Formula; Symmetry; Case; Functional; Remark; Result
the gas-phase ion-pair formation e⁻ + TaFCl → TaCl⁺ + F⁻ + e⁻; -; -; ωB97M-V//ωB97X-D3(BJ); "not checked against measurements; a ground state's spin is unsure"; 0 K thermochemical threshold energy 10.72 eV
In in place of one Cu atom 3.5 Å below the Al-terminated θ-CuAl2(001) surface; -; -; r2SCAN+rVV10 on rescaled rev-vdW-DF2 geometries; the same calculation in rev-vdW-DF2 missed its lab check on pure metals; ΔE_sub (In from InH₃(g) − 3/2 H₂(g), Cu to Cu(s)) 0.12 eV
the gas-phase dissociative ionization e⁻ + RuOI2 → RuOI⁺ + I + 2 e⁻; -; -; r2SCAN-D4//ωB97X-D3(BJ); "not checked against measurements; a ground state's spin is unsure"; 0 K thermochemical threshold energy 11.45 eV
amorphous SiO2 with 4.1 Si-CH3 per nm²; -; etch step (*O)3Si(CH3) + HF(g) + NH3(g) → (*O)2SiF(CH3) + *OH + NH3(g) (HF breaking the Si-O back bond, with NH3 as the proton's relay), at the Si that starts bonded to O at 1.61, O at 1.64, O at 1.66 and C at 1.84 Å, whose 1.66 Å bond breaks, 1.45 nm² cell; transition-state theory on HSE06-D3(BJ)//r2SCAN+rVV10; "r2SCAN+rVV10 missed its lab check on barriers; may include the release of crowding strain; one patch of a glass that a learned potential made; one site of one small amorphous model"; "log10(k/s⁻¹) for barrier crossing from the adsorbed state at 25 °C 2.8; log10(k/s⁻¹) for barrier crossing from the adsorbed state at 250 °C 6.6; log10(k/s⁻¹) for barrier crossing from the adsorbed state at 600 °C 8.5"
interstitial O near the a-Al₂O₃/a-InGa₃Zn₂O₈ interface; -; 2.9 Å into the amorphous Al2O3 from interface 2, bonded to 2 O at charge +2, bonded to 3 Al at charge -2, Fermi level at the VBM of amorphous InGa3Zn2O8, against O2 molecules; r2SCAN; "one site in one model; not checked against measurements"; "ΔH_f (q = +2) 0.85 eV; ΔH_f (q = +1) 0.45 eV; ΔH_f (q = 0) 1.11 eV; ΔH_f (q = -1) 2.36 eV; ΔH_f (q = -2) 3.84 eV"
reaction Sc(acac)3* → Sc(acac)2* + acac* on Al/Sc-terminated Al3Sc(111); -; acac: acetylacetonate; r2SCAN+rVV10//rev-vdW-DF2; this method puts whole depositions too far uphill; energy change of the surface reaction, each species adsorbed on its own 0.10 eV
electron-impact cracking of MoO(OH)₂ gas to MoO(OH)⁺ + OH + 2e⁻; -; -; PBE0-D3(BJ)//ωB97X-D3(BJ); "not checked against measurements; a ground state's spin is unsure"; 0 K thermochemical threshold energy 12.26 eV
interstitial N₂ molecule in In₂O₃ (amorphous); -; at a site beside a void where it rests at charge 0 as an N2 molecule, with N bonded to no metal, and N bonded to no metal, Fermi level at the conduction band minimum, against N2 gas; HISS; "a learned potential made the glass; not checked against measurements; without dispersion; one site in one model"; charged-state formation energy (q = 0) 1.21 eV
the gas-phase dissociative electron attachment e⁻ + YCl2Br → YCl2 + Br⁻; -; -; B2GP-PLYP-D3(BJ)//ωB97X-D3(BJ); not checked against measurements; 0 K thermochemical threshold energy 1.38 eV
monolayer MoSe2 on a polar monolayer of α-In2Se3-type In2S3; -; 2×2 on √3×√3 cells, rotated by 30°, the polar layer strained to fit, as the polar layer's dipole switches from away from MoSe2 to toward it; HSE06 on r2SCAN+rVV10 geometries; not checked against measurements; "change in ΔE_V (E_V of MoSe₂ minus E_V of the polar layer) -1.630 eV; change in conduction band alignment (CBM of MoSe₂ referenced to the polar layer's CBM) -1.646 eV; change in the average electrostatic potential at the MoSe₂ atoms relative to that at the polar-layer atoms 1.612 V"
V₃B₂; P4/mbm; r2SCAN structure; PBEsol; -; "a-axis ρ₀λ figure of merit in the constant-mean-free-path approximation 16.1 ×10⁻¹⁶ Ω m²; resistivity–mean free path product for transport along c, constant-λ approximation 9.83 ×10⁻¹⁶ Ω m²; ρλ product (constant mean free path, from the direction-averaged conductivity) 13.3 ×10⁻¹⁶ Ω m²"
isolated Ru adatom on Co(0001) with 25% Si in the top layer; -; -; RPBE; "not checked against measurements; the added element's arrangement is assumed"; hopping barrier along the easiest diffusion direction 0.404 eV
otherwise H-covered 4H-SiC(000-1) with bilayer steps; -; reaction SiH4(g) → SiH3* + H* (dissociative adsorption) at two neighbouring atoms of a step's edge (bare Si and bare Si), 2.62 nm² cell; ωB97M-V//r2SCAN+rVV10; "r2SCAN+rVV10 missed its lab check on barriers; a barrierless path may exist; a spin crossing wasn't calculated; a structure isn't fully relaxed; its electronic state is in doubt"; "activation barrier from the adsorbed state 0.10 eV; transition state energy with respect to the isolated reactants -0.18 eV; energetic span δE, max(E_j − E_i) with state j after state i 0.10 eV"
rutile-phase TiO₂ containing 2 Y in place of Ti and 1 vacant O site per 8 formula units; -; lowest arrangement found, (001) film at +2% biaxial strain, space group Imm2, the ideal rutile cell's axes a ≤ b; PBEsol; the same calculation in PBEsol on the r2SCAN+rVV10 structure missed its lab check; "electronic contribution to the permittivity along a 5.26; electronic dielectric constant ε_∞ along b 5.26; optical-frequency dielectric constant for E ∥ c 5.89"
5-atom silver cluster on the (110) surface of tantalum; -; lowest heaped or upright form; r2SCAN+rVV10; -; "d_min(Ag-Ag) in the cluster 2.71 Å; min. distance to a surface tantalum atom 2.73 Å; q_B(cluster) -1.54 e; net Hirshfeld spin moment of the cluster 0.0 μ_B; cluster/support interaction energy with the isolated cluster kept at its adsorbed geometry (positive for attraction) 10.09 eV"
indium monoantimonide (InSb); -; P on the In site, in the growth that favours it most, with chemical potentials relative to the elements of -0.3 eV for P and -0.41 eV for In; r2SCAN+rVV10 with HSE06 band edges; "an unsure finite-size correction; a lower state may be missing; not checked against measurements"; "defect formation energy ΔH_D,q (q = +2, E_F = E_V) 1.56 eV; defect formation energy ΔH_D,q (q = +1, E_F = E_V) 1.67 eV; midgap formation energy 1.85 eV"
fcc Rh(100) with 4.3 Cl atoms per nm², deposited at random and annealed; -; mean of 2 samples, 116 Å² surface cell; LAK + Boltzmann transport; the same calculation in r2SCAN missed its lab check; "diffuse scattering fraction 1 - p (0 for specular scattering) 0.892; (ρ_film − ρ_0)·t/2 for a thick film with two identical surfaces 5.89 μΩ cm nm"
pristine molybdenum (110) substrate; -; "C atom (bonded to H and 2 C, and to Mo of the surface; one of 2 alike) of intact adsorbed Pt(MeCp)Me3, coverage 0.89 per nm²"; PBEsol ΔSCF on r2SCAN+rVV10 geometries; "its lab check passed, but had no case like this; partly dissociated, with a bond stretched by over 18%"; C 1s binding energy (referenced to the Fermi level, calibrated to one measured line) 283.70 eV
AlH(CH₃)₂F(ads) → AlH(CH₃)F(ads) + CH₃(ads) on γ-TiAl(110) with Al termination; -; -; RPBE//rev-vdW-DF2; further bonds break past the saddle; barrier height from the adsorbed reactant to the transition state 0.58 eV
amorphous HfO₂ with 6.7 OH/nm²; -; "reaction O-H* + Hf(OtBu)4 → O-Hf(OtBu)3* + tBuOH (Hf(OtBu)4 = tetrakis(tert-butoxo)hafnium) at a full inhibitor layer of acetylacetone (enol) (bound by Hacac + OH* → C5H7O2* + H2O; 3.3 per nm²), less one molecule per cell,, 1.19 nm² cell"; HSE06-D3(BJ)//r2SCAN+rVV10; "not checked against measurements; a surface atom is drawn up, over an unknown barrier; one patch of a glass that a learned potential made"; "final-state energy with products adsorbed, relative to reactants at infinite separation 0.75 eV; reaction energy between isolated reactants and isolated products 1.04 eV"
isolated neutral Be–Ir diatomic system; -; lowest electronic state found, positive if the Ir end is positive; scalar-relativistic r2SCAN; -; dipole moment at R = 1.6 Å -0.35 D
amorphous In-Ga-Zn-O (In:Ga:Zn = 3:1:1); -; "O atom (of a hydroxyl; neighbours Zn at 1.99 Å (which has 4 O), In at 2.13 Å (5 O), Zn at 2.41 Å (5 O); H at 1.000 Å; 1.0 Å from the defect) at interstitial H (charge +1; as a hydroxyl; nearest metals Zn at 2.4 Å, Zn at 2.4 Å, In at 2.6 Å, Zn at 2.8 Å and Zn at 2.9 Å), 1 eV broadening, energy scale calibrated to ZnO's measured peak"; r2SCAN with a full core hole; "not checked against measurements; a learned potential made the glass"; "O K-edge absorption intensity at the top of peak 1 of 3 (as a cross section) 0.76 Mb; O K-edge XANES peak height (absolute cross section, 2nd of 3 peaks) 1.35 Mb; O K-edge XANES peak cross-section (peak 3 of 3) 0.40 Mb"
O vacancy with added H near the amorphous HfO₂/amorphous In₃GaZn₂O₈ interface; -; 2.9 Å into the amorphous In3GaZn2O8 from interface 1; HSE06; "one site in one model; includes a wider rearrangement of the stack; a lower structure may be missing; the passivant doesn't stay bonded at the defect; its depth differs with its charge; not checked against measurements"; "binding energy of H relative to a free H atom (positive if bound), Fermi level at the VBM of amorphous In₃GaZn₂O₈ 4.94 eV; detachment energy of hydrogen as a free atom when the Fermi level lies at midgap of amorphous In₃GaZn₂O₈ 3.81 eV; energy released on binding a free H atom, with the Fermi level at the conduction-band minimum of amorphous In₃GaZn₂O₈ 2.67 eV"
gas-phase silylation reaction SiHCl₃ + Si₂H₆ → SiH₃SiCl₃ + SiH₄; -; -; PW6B95-D3(BJ)//ωB97X-D3(BJ); not checked against measurements; activation enthalpy ΔH‡ at 298 K for the singlet pathway from isolated reactants 237.3 kJ/mol
polar o-HfO₂ with 3.12% of the cations replaced by Ca and 1.56% of the O sites left vacant as compensation; -; clamped to the polar phase's (111) plane at -2% biaxial strain, in its own lowest orientation, one quasi-random Hf31CaO63 cell; HSE06 on r2SCAN+rVV10 geometries; not checked against measurements; energy difference from the polar Pca2_1 film, E − E_film(Pca2_1) 0.0 meV per formula unit
Si₀.₅Ge₀.₅(100)-(2×1) slab with every dimer atom bonded to a single Cl; -; etch step (*Si)2(*SiCl)GeCl + H(g) → (*Si)2GeHCl + *SiCl• (H• breaking the Ge-Si dimer bond, from the Ge side), at a site where one Ge atom starts bonded to Cl at 2.16, Si at 2.40, Si at 2.41, Si at 2.46 Å, 1.22 nm² cell; HSE06-D3(BJ)//r2SCAN+rVV10; "not checked against measurements; one random arrangement of the alloy; other bonds change too"; reaction energy relative to the separated reactants -1.45 eV
amorphous TiO2 with 4.1 OH per nm²; -; "reaction MoCl5 → MoCl4* + Cl* at a full inhibitor layer of bis(dimethylamino)dimethylsilane (bound by SiMe2(NMe2)2 + H* → SiC4H12N* + C2H7N; 2.0 per nm²), 1.46 nm² cell, gas at 10 Pa"; transition-state theory on r2SCAN+rVV10; "not checked against measurements; one patch of a glass that a learned potential made; the adsorbed precursor is ionized, so this holds only at about one per cell; with estimated vibrations"; "log₁₀ of the Arrhenius prefactor for the surface reaction starting from the adsorbed state, in s⁻¹, at 400 °C 11.2; log k (base 10, k in s⁻¹) for the surface reaction from the adsorbed state at 400 °C 9.1"
iridium monosilicide (IrSi); Pnma; neutral Si vacancy, removed Si referred to the pure element; r2SCAN; not checked against measurements; defect formation enthalpy ΔH_f 3.52 eV
gaseous RhCp(CO); -; name: carbonyl(cyclopentadienyl)rhodium; ωB97M-V//ωB97X-D3(BJ); a ground state's spin is unsure; "Rh 4d character of the orbital vacated on vertical ionization 49 %; C 2p character of the orbital vacated on vertical ionization 45 %; O 2p character of the orbital vacated on vertical ionization 4 %; r_rms of the orbital vacated on vertical ionisation 1.9 Å"
reaction Ru(chd)* → Ru* + chd* on Al-terminated RuAl(100); -; chd: 1,3-cyclohexadiene; harmonic transition-state theory on optB88-vdW//rev-vdW-DF2; "the same calculation in rev-vdW-DF2 missed its lab check on barriers; only an estimate, as no saddle converged"; "decadic logarithm of the forward rate coefficient in s⁻¹ at 200 °C -3.4; decadic logarithm of the forward rate coefficient in s⁻¹ at 300 °C -0.7; decadic logarithm of the forward rate coefficient in s⁻¹ at 400 °C 1.3; log10 of the backward rate constant in site⁻¹ s⁻¹ at 300 °C and unit coverages 6.3"
AlN in the flat-layer P6_3/mmc-type hexagonal structure (planarity imposed), 16.7% of cation sites occupied by La; -; clamped to the wurtzite phase's (0001) plane at 0% biaxial strain, one quasi-random Al40La8N48 cell; r2SCAN; not checked against measurements; "cell parameter a 3.251 Å; c-axis length 5.243 Å"
GaN(0001) surface with 3/4 of the topmost Ga atoms terminated by OH and the remaining 1/4 by H₂O; -; "surface O atom (bonded to Ga, and to Mo of the adsorbate; 0.1 Å below the adsorbate-free surface's top heavy atom) beside the adsorbed product of the step O-H* + MoO2Cl2 → O-MoO2Cl* + HCl, coverage 0.95 per nm²"; r2SCAN ΔSCF on r2SCAN+rVV10 geometries; "its lab check passed, but had no case like this; the slab has an unscreened polarization field; the surface is metastable, as it has a lower form; the slab's own field lowers the top's lines by roughly 0.2 eV against the substrate's; the product may have lower forms"; E_B(O 1s) (adsorbate-free surface E_vac = 0, calibrated to one experimental line) 535.07 eV